1. CsGd(CO3)2 (P-1): r2SCAN and HSE06 highest polar longitudinal frequency 1596 cm-1